Pt9Li2Ag in P-3m1; vdW-DF3-opt1; enthalpy of formation -0.3 eV/atom
Mg2Cd3S3Te2 in Cm, neutral interstitial H (H_i), 30-site supercell, all Δμ = 0 relative to the elemental phases; DFT-PBEsol; defect formation energy 0.8 eV
PdAuAg4 in C2/m; mBEEF; DOS near E_F (about ±0.4 eV) 0.277 states/eV per atom
Hf2NiP(010) surface in P2_1/m, 3.6 Å thick; MS0 (remark: doubtful: it includes the strain energy of another functional's geometry); surface energy 2.3 J m-2
G-phase MnAl12, Co replacing Al (Co_Al), x_Co = 4.17%; DFT-r2SCAN; a-axis length 7.362 angstrom; avg. dopant–NN distance (11 neighbors) 2.670 angstrom; relative change in mean atomic volume -2.064 %
CoAgCu2 in R3m; PET-OMat-S (machine-learned potential); Voigt–Reuss–Hill shear modulus 44.72 GPa; E_VRH 120.5 GPa; elastic tensor component C11 216.2 GPa; elastic tensor component C12 109.0 GPa; elastic tensor component C13 81.34 GPa; elastic tensor component C33 213.2 GPa
CrFePd2Pt4 in P4/mmm; DFT-PBEsol; net magnetic moment μ 0.9 μB per atom
Sc4HfRu(110) surface in P4/mmm, 9.0 Å thick; r2SCAN+SOC; DOS near E_F (about ±0.2 eV) 1.157 states/eV per atom